## amorphous Ga-Zn mixed oxide with a molar Ga-to-Zn ratio of 5:1, O atom (bonded to 3 Ga; 3.36 Å from the defect) at interstitial H (charge -1; as a hydroxyl; nearest metals Ga at 2.3 Å, Ga at 2.6 Å, Ga at 2.7 Å, Zn at 3.0 Å and Ga at 3.2 Å)
HSE06 on r2SCAN geometries results
remark: such values missed their lab check; a learned potential made the glass; metals trap two of the electrons; includes a lasting rearrangement of the glass; the sign means little, as η is near 1
¹⁷O quadrupolar coupling constant C_Q: -4.34 MHz

## amorphous In-Zn mixed oxide with a molar In-to-Zn ratio of 1:2, O atom (bonded to 2 In and 2 Zn; to 2 In and 3 Zn without the defect; 2.66 Å from the defect) at an O vacancy holding one H (charge +1; as H on metal; the missing O was bonded to 1 In and 3 Zn; nearest metals Zn at 1.7 Å, Zn at 2.0 Å, Zn at 2.3 Å, In at 2.8 Å and In at 3.1 Å)
LAK on r2SCAN geometries results
remark: such values missed their lab check; a learned potential made the glass; includes a lasting rearrangement of the glass
¹⁷O quadrupolar coupling constant C_Q: 2.80 MHz

## amorphous Ga-Zn mixed oxide with a molar Ga-to-Zn ratio of 1:5, O atom (bonded to 4 Zn; 3.73 Å from the defect) at an O vacancy holding one H (charge +1; as H on metal; the missing O was bonded to 4 Zn; nearest metals Zn at 1.8 Å, Zn at 1.9 Å, Zn at 2.6 Å, Zn at 2.7 Å and Zn at 3.1 Å)
r2SCAN results
remark: such values missed their lab check; a learned potential made the glass
¹⁷O quadrupolar coupling constant C_Q: -2.52 MHz
asymmetry parameter η of the electric field gradient tensor: 0.46

## amorphous In-Zn oxide (In:Zn = 1:3), O atom (bonded to 3 Zn; to 4 Zn without the defect; 3.19 Å from the defect) at an O vacancy holding two H (charge 0; as two H on metals; the missing O was bonded to 4 Zn; nearest metals Zn at 1.7 Å, Zn at 2.0 Å, Zn at 2.5 Å, Zn at 3.1 Å and Zn at 3.4 Å)
HSE06 on r2SCAN geometries results
remark: such values missed their lab check; a learned potential made the glass; includes a lasting rearrangement of the glass
¹⁷O quadrupolar coupling constant C_Q: 5.16 MHz

## amorphous In-Zn mixed oxide with a molar In-to-Zn ratio of 1:1, O atom (bonded to 2 In and 2 Zn; 3.00 Å from the defect) at an O vacancy holding two H (charge +2; as one H on metal and a hydroxyl; the missing O was bonded to 3 In and 1 Zn; nearest metals Zn at 1.8 Å, In at 2.2 Å, In at 2.3 Å, In at 2.8 Å and In at 3.0 Å)
HSE06 on r2SCAN geometries results
remark: such values missed their lab check; a learned potential made the glass
¹⁷O quadrupolar coupling constant C_Q: 1.52 MHz

## amorphous In-Ga-Zn oxide (In:Ga:Zn = 2:3:1), O atom (bonded to 2 In and 1 Zn; 2.89 Å from the defect) at interstitial H (charge -1; as a hydroxyl; nearest metals Ga at 2.3 Å, In at 2.7 Å, In at 2.8 Å, In at 3.1 Å and Ga at 3.2 Å)
r2SCAN results
remark: such values missed their lab check; a learned potential made the glass; it may ionize in a larger cell; metals trap two of the electrons, and in HSE06 such forms are almost never as stable as charge +1
¹⁷O quadrupolar coupling constant C_Q: 3.50 MHz
asymmetry parameter η of the electric field gradient tensor: 0.32

## a-In–Ga–Zn–O with cation ratio In:Ga:Zn = 1:4:1, O atom (bonded to 1 In and 3 Ga at 1.93 to 2.25 Å), pristine structure from quench run 5
r2SCAN results
remark: such values missed their lab check; a learned potential made the glass
¹⁷O quadrupolar coupling constant C_Q: 3.47 MHz
asymmetry parameter η of the electric field gradient tensor: 0.58

## amorphous Ga-Zn mixed oxide with a molar Ga-to-Zn ratio of 1:2, O atom (bonded to 1 Ga and 3 Zn; 2.70 Å from the defect) at interstitial H (charge -1; as H on metal; nearest metals Zn at 1.6 Å, Zn at 2.0 Å, Zn at 2.7 Å, Zn at 2.9 Å and Zn at 3.0 Å)
LAK on r2SCAN geometries results
remark: such values missed their lab check; a learned potential made the glass; usually not the lowest form at this charge; includes a lasting rearrangement of the glass
¹⁷O quadrupolar coupling constant C_Q: -2.98 MHz

## amorphous In-Ga-Zn oxide (In:Ga:Zn = 1:3:6), O atom (bonded to 1 Ga and 2 Zn; 3.03 Å from the defect) at an O vacancy (charge 0; the missing O was bonded to 4 Zn; nearest metals Zn at 1.6 Å, Zn at 1.8 Å, Zn at 1.9 Å, Zn at 2.6 Å and Ga at 3.5 Å)
HSE06 on r2SCAN geometries results
remark: such values missed their lab check; a learned potential made the glass
¹⁷O quadrupolar coupling constant C_Q: 4.77 MHz

## amorphous In-Ga-Zn oxide (In:Ga:Zn = 2:1:3), O atom (bonded to 1 In and 3 Zn; 2.57 Å from the defect) at interstitial H (charge -1; as H on metal; nearest metals Zn at 1.7 Å, Ga at 1.8 Å, In at 2.6 Å, Ga at 3.0 Å and Zn at 3.0 Å)
LAK on r2SCAN geometries results
remark: such values missed their lab check; a learned potential made the glass; usually not the lowest form at this charge
¹⁷O quadrupolar coupling constant C_Q: 3.02 MHz

## amorphous-phase Ga2O3, O atom (bonded to 3 Ga; 2.76 Å from the defect) at an O vacancy holding one H (charge -1; as H on metal; the missing O was bonded to 3 Ga; nearest metals Ga at 1.9 Å, Ga at 1.9 Å, Ga at 2.0 Å, Ga at 2.6 Å and Ga at 3.2 Å)
r2SCAN results
remark: such values missed their lab check; a learned potential made the glass; metals trap two of the electrons
¹⁷O quadrupolar coupling constant C_Q: 5.72 MHz
asymmetry parameter η of the electric field gradient tensor: 0.48

## amorphous In-Zn oxide (In:Zn = 1:5), O atom (bonded to 4 Zn; 2.71 Å from the defect) at interstitial H (charge +1; as a hydroxyl; nearest metals Zn at 2.2 Å, Zn at 2.4 Å, Zn at 2.6 Å, Zn at 2.7 Å and In at 2.8 Å)
HSE06 on r2SCAN geometries results
remark: such values missed their lab check; a learned potential made the glass
¹⁷O quadrupolar coupling constant C_Q: -2.86 MHz

## amorphous In-Ga oxide (In:Ga = 1:1), O atom (bonded to 1 In and 2 Ga; 3.41 Å from the defect) at interstitial H (charge -1; as H on metal; nearest metals Ga at 1.5 Å, Ga at 2.6 Å, Ga at 2.9 Å, In at 2.9 Å and Ga at 3.0 Å)
HSE06 on r2SCAN geometries results
remark: such values missed their lab check; a learned potential made the glass; usually not the lowest form at this charge; includes a lasting rearrangement of the glass
¹⁷O quadrupolar coupling constant C_Q: 4.93 MHz

## amorphous In-Ga mixed oxide with a molar In-to-Ga ratio of 1:5, O atom (bonded to 1 In and 2 Ga at 1.84 to 2.05 Å), pristine structure from quench run 5
r2SCAN results
remark: such values missed their lab check; a learned potential made the glass
¹⁷O quadrupolar coupling constant C_Q: 5.45 MHz
asymmetry parameter η of the electric field gradient tensor: 0.18

## a-In–Ga–Zn–O with cation ratio In:Ga:Zn = 1:1:4, O atom (bonded to 4 Zn; 3.51 Å from the defect) at an O vacancy holding one H (charge -1; as H on metal; the missing O was bonded to 1 In and 2 Zn; nearest metals Zn at 1.6 Å, Zn at 1.8 Å, In at 1.8 Å, In at 2.8 Å and Zn at 2.8 Å)
LAK on r2SCAN geometries results
remark: such values missed their lab check; a learned potential made the glass; metals trap two of the electrons, and in HSE06 such forms are almost never as stable as charge +1
¹⁷O quadrupolar coupling constant C_Q: 0.88 MHz

## amorphous InGaZnO4, O atom (bonded to 1 In, 2 Ga and 1 Zn; to 2 Ga and 1 Zn without the defect; 3.10 Å from the defect) at an O vacancy with one H 2.3 Å away (charge -1; as H on metal; the missing O was bonded to 1 In and 2 Ga; the metals nearest to the vacant site are Ga at 1.5 Å, Zn at 1.6 Å, Zn at 2.3 Å, Ga at 2.5 Å and Ga at 3.0 Å)
LAK on r2SCAN geometries results
remark: such values missed their lab check; a learned potential made the glass; metals trap two of the electrons, and in HSE06 such forms are almost never as stable as charge +1
¹⁷O quadrupolar coupling constant C_Q: 3.18 MHz